{"formula": "ordered Ti0.25Zr0.75", "sg": "Pmm2", "xc": "rVV10", "N(E) within ~0.2 eV of EF [states/eV per atom]": 1.140}
{"formula": "BaCu2Al", "sg": "P63/mmc", "xc": "PBEsol", "N(E) within ~0.2 eV of EF [states/eV per atom]": 0.562, "shear modulus (VRH average) [GPa]": 20.54, "modulus of elasticity (Hill average) [GPa]": 54.71, "elastic constant C11 [GPa]": 118.6, "elastic constant C12 [GPa]": 48.46, "elastic constant C13 [GPa]": 24.36}